First-principles data

[transition-state theory on r2SCAN+rVV10] hydroxylated α-cristobalite SiO2(101) with 4.9 single silanols per nm², reaction O-Si(OEt)3* + O3 → O-Si(OEt)2(OCHMe-OOOH)* (oxidant's insertion; following O-H* + Si(OEt)4 → O-Si(OEt)3* + EtOH; the grafted Si is bonded to one O of the surface), slab model with a 1.63 nm² lateral cell (remark: not checked against measurements; one determinant describes ozone poorly): log10 of the rate constant of crossing the barrier in s⁻¹ (from the adsorbed state, 300 °C) = 8.9, log10 of the rate constant of crossing the barrier in s⁻¹ (from the adsorbed state, 400 °C) = 9.3